Simulation summary

formula	space group	case	method	result
Ca3YPt4	I4/mmm	-	GGA-PBEsol	electronic DOS in a window of about ±0.2 eV centered on the Fermi energy 0.312 states/eV per atom; polycrystalline shear modulus in the Voigt-Reuss-Hill approximation 38.20 GPa; isotropic Young's modulus in the Voigt–Reuss–Hill (VRH) scheme 99.97 GPa; elastic tensor component C11 142.2 GPa; elastic tensor component C12 57.63 GPa; elastic tensor component C13 64.22 GPa
In2AlGaSe6	P1	+2.25% axial strain along [001] at fixed cross-section	HSE06 hybrid DFT	calculated energy gap 1.99 eV